compound & space group & theory & result \\
\hline
TbTeI & Pmmn & r2SCAN+rVV10 & m*$_h$,a 0.27 m_e; b-axis hole mass m$_h$,b 0.57 m_e; effective hole mass along the crystallographic c axis 38 m_e \\
ErCo4B4 & P42/nmc & r²SCAN & B$_0$ 240 GPa \\